We ran transition-state theory on r2SCAN+rVV10 on the etch step (*O)3SiF + CH3F(g) → (*O)2SiF2 + *OCH3 (CH3F breaking the Si-O back bond) on amorphous SiO2 surface with a coverage of 4.1 OH/nm² (at the Si atom initially bonded to one F (1.58 Å) and three O (1.60, 1.61, 1.63 Å), 1.63 Å bond cleaved, 1.45 nm² surface cell) (remark: this method missed its lab check on barriers; one patch of a glass that a learned potential made; one site of one small amorphous model; the reference surface relaxed to a lower form; the surface is metastable, as it has a lower form) and found that its log10 of the reaction rate per free site in s⁻¹ from the gas phase at 1 Torr and 25 °C is -33.2, its log10 of the reaction rate per free site in s⁻¹ from the gas phase at 1 Torr and 250 °C is -18.0, its log10 of the reaction rate per free site in s⁻¹ from the gas phase at 1 Torr and 600 °C is -9.6, its log10(k/s⁻¹) for barrier crossing from the adsorbed state at 25 °C is -29.8, its log10(k/s⁻¹) for barrier crossing from the adsorbed state at 250 °C is -12.0 and its log10(k/s⁻¹) for barrier crossing from the adsorbed state at 600 °C is -2.5.
We ran transition-state theory on RPBE//r2SCAN+rVV10 on the reaction H2S(g) → SH* + H* (dissociative adsorption) at the two atoms of one dimer (bare Si and bare Si) on otherwise H-covered Si(001)-2×1 (2.36 nm² cell) (remark: r2SCAN+rVV10 missed its lab check on barriers) and found that its log10 of the reaction rate per free site in s⁻¹ from the gas at 1 Torr and 600 °C is 3.2, its log10 of the reaction rate per free site in s⁻¹ from the gas at 1 Torr and 800 °C is 3.0 and its log10 of the reaction rate per free site in s⁻¹ from the gas at 1 Torr and 1000 °C is 3.0.